Computed values

DFT-r2SCAN gives Mn2Co12P7 (space group R-3) a crystal density of 7.14 g/cm^3, an energy above the lowest-energy combination of other phases of 70 meV atom⁻¹, a cohesive energy of 4.58 eV/atom and an electronic density of states at the Fermi level N(EF) of 0.40 per eV per atom.

DFT-r2SCAN gives AuGeNbO5 (space group P3) a crystal density of 7.65 g/cm^3, an energy above the lowest-energy combination of other phases of 135 meV atom⁻¹ and a cohesive energy of 5.32 eV/atom.

DFT-r2SCAN gives Li7O3 (space group P4/nmm) a crystal density of 1.75 g/cm^3, an energy above the lowest-energy combination of other phases of 21 meV atom⁻¹, a cohesive energy of 3.72 eV/atom and an electronic density of states at the Fermi level N(EF) of 0.05 per eV per atom.

r²SCAN+U predicts that LaNiInRuO6 (space group P2/c) has a crystal density of 7.20 g/cm^3 and an energy above the lowest-energy combination of other phases of 51 meV atom⁻¹.

DFT-r2SCAN predicts that LiBa3RuNb4O15 (space group P-1) has a crystal density of 5.97 g/cm^3, an energy above the lowest-energy combination of other phases of 48 meV atom⁻¹ and a cohesive energy of 6.27 eV/atom.

DFT-r2SCAN gives WNi3 (space group Cm) a crystal density of 12.84 g/cm^3, a cohesive energy of 5.53 eV/atom and an electronic density of states at the Fermi level N(EF) of 0.746 per eV per atom.

r²SCAN+U predicts that Fe2TiO5 (space group Cc) has a crystal density of 4.73 g/cm^3 and an energy above the lowest-energy combination of other phases of 23 meV atom⁻¹. When Fe2TiO5 (pseudobrookite, Cmcm) is measured, the density is 4.39 g/cm³.

DFT-r2SCAN predicts that Ga2O (space group Pc) has a crystal density of 5.45 g/cm^3, an energy above the lowest-energy combination of other phases of 53 meV atom⁻¹, a cohesive energy of 3.97 eV/atom and an electronic density of states at the Fermi level N(EF) of 0.12 per eV per atom. As measured, Ga2O (phase not stated) has a density of 4.77 g/cm³.